Simulation summary

| Formula | Symmetry | Method | Result |
|---|---|---|---|
| thorium disulfide | Fm-3m | r2SCAN | closest Th–S contact distance 2.89 angstrom |
| Cu4Au5Ge | P4/mmm | r2SCAN | closest Cu–Au contact distance 2.68 angstrom; distance between nearest germanium atoms 2.90 angstrom |
| Sr3ScV2O9 | P-3m1 | r²SCAN+U | closest V–O contact distance 1.85 angstrom; closest Sc–O contact distance 2.06 angstrom; closest Sr–O contact distance 2.73 angstrom |
| TiPd5Al2 | I4/mmm | r2SCAN | closest Pd–Al contact distance 2.58 angstrom; distance between nearest palladium atoms 2.78 angstrom; closest Ti–Pd contact distance 2.78 angstrom |
| Ba2PuAmO6 | Fm-3m | r2SCAN | closest Pu–O contact distance 2.19 angstrom; closest Am–O contact distance 2.20 angstrom; closest Ba–O contact distance 3.11 angstrom |
| Pd2InTe3 | P-3m1 | r²SCAN+rVV10 | closest Pd–Te contact distance 2.65 angstrom; closest Pd–In contact distance 2.83 angstrom |
| Cs2UNp2S6 | C2/m | r²SCAN+rVV10 | closest U–S contact distance 2.72 angstrom; closest Np–S contact distance 2.80 angstrom; closest Cs–S contact distance 3.51 angstrom |
| LaAgGa2 | Pnma | r2SCAN | distance between nearest gallium atoms 2.68 angstrom; closest Ag–Ga contact distance 2.76 angstrom; closest La–Ga contact distance 3.11 angstrom |
| LaMg2N2 | P-3m1 | r2SCAN | closest Mg–N contact distance 2.12 angstrom; closest La–N contact distance 2.77 angstrom |
| Ti3PtN | Pm-3m | r2SCAN | closest Ti–N contact distance 2.04 angstrom; closest Ti–Pt contact distance 2.88 angstrom |
| K2TlPbCl6 | P21/c | r²SCAN+rVV10 | closest Tl–Cl contact distance 2.82 angstrom; closest Pb–Cl contact distance 2.83 angstrom; closest K–Cl contact distance 3.11 angstrom |
| La4CrOSe6 | Pmn2_1 | r2SCAN | closest La–O contact distance 2.36 angstrom; closest Cr–Se contact distance 2.57 angstrom; closest La–Se contact distance 2.97 angstrom |
| AgCo(SeO3)2 | Pna2_1 | r²SCAN+U | closest Se–O contact distance 1.70 angstrom; closest Co–O contact distance 1.90 angstrom; closest Ag–O contact distance 2.39 angstrom |
| Cs4NpO5 | I4 | r²SCAN+U | closest Np–O contact distance 2.00 angstrom; closest Cs–O contact distance 2.95 angstrom |
| Y3Zn8In | R3m | r2SCAN | distance between nearest zinc atoms 2.65 angstrom; closest Y–Zn contact distance 3.08 angstrom; closest Zn–In contact distance 3.11 angstrom |
| Cs3Sr2I2Cl5 | I4/mmm | r²SCAN+rVV10 | closest Sr–Cl contact distance 2.81 angstrom; closest Sr–I contact distance 3.23 angstrom; closest Cs–Cl contact distance 3.78 angstrom |
| CsYbGaS3 | Cmcm | r²SCAN+rVV10 | closest Ga–S contact distance 2.25 angstrom; closest Yb–S contact distance 2.75 angstrom; closest Cs–S contact distance 3.53 angstrom |
| Zn2Al5 | C2/c | r2SCAN | closest Zn–Al contact distance 2.71 angstrom |
| Cr2WF8 | P-1 | r²SCAN+U | closest W–F contact distance 1.94 angstrom; closest Cr–F contact distance 2.00 angstrom |
| Ba8Se3S4 | C2/m | r²SCAN+rVV10 | closest Ba–S contact distance 3.15 angstrom; closest Ba–Se contact distance 3.23 angstrom |
| Li2CeAmMo4O16 | P-4 | r²SCAN+U | closest Mo–O contact distance 1.77 angstrom; closest Li–O contact distance 2.21 angstrom; closest Am–O contact distance 2.41 angstrom; closest Ce–O contact distance 2.46 angstrom |
| Y4Ti3GeO14 | R-3m | r2SCAN | closest Ge–O contact distance 1.90 angstrom; closest Ti–O contact distance 1.96 angstrom; closest Y–O contact distance 2.18 angstrom |
| Ca6Au2S | P21/c | r2SCAN | closest Ca–S contact distance 2.74 angstrom; closest Ca–Au contact distance 2.99 angstrom |
| NiRu2Ir9 | P4/mmm | r2SCAN | closest Ru–Ir contact distance 2.65 angstrom; distance between nearest iridium atoms 2.69 angstrom; closest Ni–Ir contact distance 2.69 angstrom |
| Cs5RuO4F2 | Amm2 | r²SCAN+rVV10 | closest Ru–O contact distance 1.83 angstrom; closest Cs–F contact distance 2.90 angstrom; closest Cs–O contact distance 2.92 angstrom |
| Ti2PdIn | P4/mmm | r2SCAN | closest Pd–In contact distance 2.86 angstrom; distance between nearest titanium atoms 2.86 angstrom |
| K2Tl3InI6 | C2/m | r²SCAN+rVV10 | closest In–I contact distance 3.47 angstrom; closest K–I contact distance 3.47 angstrom; closest Tl–I contact distance 3.49 angstrom |
| Na2AgRhO4 | P2/m | r2SCAN | closest Rh–O contact distance 2.00 angstrom; closest Ag–O contact distance 2.13 angstrom; closest Na–O contact distance 2.31 angstrom |
| Rb6Au2H3Br | C2/m | r²SCAN+rVV10 | closest Rb–H contact distance 2.82 angstrom; distance between nearest gold atoms 2.89 angstrom; closest Rb–Br contact distance 3.33 angstrom |
| AgMnTe3 | C2/c | r²SCAN+rVV10 | closest Mn–Te contact distance 2.73 angstrom; closest Ag–Te contact distance 2.76 angstrom |
| AgAu5Sb6 | C2/m | r2SCAN | closest Au–Sb contact distance 2.77 angstrom; closest Ag–Sb contact distance 2.90 angstrom |
| BaAg3Bi2 | C2/m | r²SCAN+rVV10 | distance between nearest silver atoms 2.78 angstrom; closest Ag–Bi contact distance 2.85 angstrom; closest Ba–Bi contact distance 3.58 angstrom |